Computed values

compound, system, theory, NQCC of ¹¹⁵In [MHz], Voronoi atomic spin population ρ [electrons]
bixbyite indium(III) oxide, "Ga_In-N_O complex, charge +2, spin 1/2, on the In site with 6 O at a mean 2.19 Å, about C1 symmetry, nucleus: In with 5 O at 2.10 to 2.17 Å, 3.04 Å from the atom with the most spin", DD-PBE0 on HSE06 geometries, 327, 0.010